ωB97M-V//r²SCAN+rVV10 run on N2H4 adsorbed on bare rutile SnO2(110), coverage 0.78 per nm², intact (remark: depends on the slab's thickness) finished: adsorption energy (negative if bound) = -2.55 eV
r²SCAN+rVV10//rev-vdW-DF2 run on Rh(acac)(CO)2 adsorbed on Rh(111) precovered with 5.1 C2H5 per nm², 1.57 nm² cell, acac: acetylacetonate (remark: the same calculation in rev-vdW-DF2 missed its lab check on clean surfaces; the slab's lower magnetic state isn't used) finished: adsorption energy (negative if bound) = -2.23 eV, change in adsorption energy from the clean surface (positive if weaker) = 1.72 eV
vdW-DF2 run on adsorbed O2 on bare Re(0001), molecular adsorption, coverage 0.95 nm⁻² (remark: the same calculation in r2SCAN+rVV10 missed its lab check; at best metastable, as a reacted form is lower in r2SCAN+rVV10) finished: adsorption energy (negative if bound) = -1.13 eV
rev-vdW-DF2 run on SiH3CH3* on Co/Si-terminated CoSi(100) precovered with 20.5 Co*/nm², lateral cell area: 1.17 nm² (remark: this method missed its lab check on clean surfaces; a pose with a barely broken bond is lower; an adsorbed state may be short-lived; it may split as it lands) finished: adsorption energy (negative if bound) = -1.80 eV
r²SCAN+rVV10//rev-vdW-DF2 run on Ru(Me-amd)2(CO)2 adsorbed on Ru(0001) precovered with 23.9 B per nm², 1.59 nm² cell, Me-amd: N,N'-dimethylacetamidinate (remark: the same calculation in rev-vdW-DF2 missed its lab check on clean surfaces; the surface itself rearranges; the search may have missed a lower arrangement of the layer) finished: adsorption energy (negative if bound) = -3.12 eV
r²SCAN+rVV10 run on ZrCl4 on GaN(10-10) with every top Ga capped by one OH and every top N capped by one H, molecular adsorption, coverage 1.01 nm⁻² (remark: not checked against measurements) finished: adsorption energy (negative if bound) = -2.49 eV
RPBE-D3//r²SCAN+rVV10 run on MoO2Cl2 on the fully Ge–H terminated Ge(110) surface, molecular adsorption, coverage 0.74 nm⁻² (remark: not checked against measurements) finished: adsorption energy (negative if bound) = -0.41 eV
rev-vdW-DF2 run on Si3H8 on the Si-terminated (111) facet of TiSi2 (C54 structure) after preadsorption of 10.3 CH3 per nm², lateral cell area: 1.36 nm² (remark: this method missed its lab check on clean surfaces; the surface itself rearranges; it may split as it lands; the layer has a lower arrangement that the search missed; may include a further rebuilding of the surface) finished: adsorption energy (negative if bound) = -0.46 eV
HSE06-D3//r²SCAN+rVV10 run on HNMe2 adsorbed on zinc-blende ZnS(110), with one H2S for each top Zn, a third of them split into SH and H, molecular adsorption, coverage 0.82 nm⁻² (remark: not checked against measurements; the surface is metastable, as it has a lower form; at best metastable, as a reacted form is lower in r2SCAN+rVV10) finished: adsorption energy (negative if bound) = -0.47 eV
HSE06-D3//r²SCAN+rVV10 run on bare m-HfO2(001) with adsorbed N2H4, molecular adsorption, coverage 0.95 nm⁻² (remark: the surface is metastable, as it has a lower form) finished: adsorption energy (negative if bound) = -2.01 eV
optB88-vdW//rev-vdW-DF2 run on C2H2 on Si-terminated ZrSi2(021) (cell axes c < a < b) (remark: the same calculation in rev-vdW-DF2 missed its lab check) finished: adsorption energy (negative if bound) = -2.46 eV, formation energy (against CH4(g) and H2(g)) = 1.97 eV
RPBE-D3//r²SCAN+rVV10 run on WF6 adsorbed on AlN(10-10), with one F on each top Al and one H on each top N, coverage 1.08 per nm², intact (remark: not checked against measurements) finished: adsorption energy (negative if bound) = -0.41 eV